Within HSE06, a single oxygen vacancy near the interface between (100)-oriented orthorhombic HfO2 and the amorphous Al2O3 beneath it (site 5.9 Å deep in the orthorhombic HfO2 layer from interface 1, bound to 3 Hf atoms) (remark: one site in one model; the defect moves or rebonds away from this site) is found to have a net spin moment (charge state +2) of 0.00 μB and a shortest distance across the vacancy, Hf-Hf (charge state +2) of 3.40 Å. an interstitial titanium impurity in amorphous hydrogenated silicon-rich nitride (SiN:H, 13% H) (q = +2, average of the lowest-energy sites of the cells) was studied in r2SCAN (remark: the glass is a bond-switching model), where its net spin moment equals 1 μB. an N vacancy with added 2 H near the interface of Si3N4 on the polar faces of Al0.25Ga0.75N (1.2 Å into the amorphous Si3N4 from interface 1, the metal face, (0001), of Al0.25Ga0.75N against Si3N4) was studied in HSE06 (remark: one site in one model), where its net spin moment (charge state +2) equals 1 μB and its largest Hirshfeld spin of one atom, on Si (charge state +2) equals 0.36 μB. C_i point defect near the interface of a-Al2O3 on a-InGaZn4O7 (in a-InGaZn4O7, 1.8 Å from interface 1, nearest neighbours 3 O (q = +4) and 1 O + 2 Zn (q = 0)) was studied in HSE06 (remark: one site in one model; its depth differs with its charge), where its net spin moment (charge state +4) equals 0.00 μB, its length of the C atom's shortest bond, to O (charge state +4) equals 1.254 Å and its intrinsic atomic orbital (IAO) charge of the C atom (charge state +4) equals 0.75 e.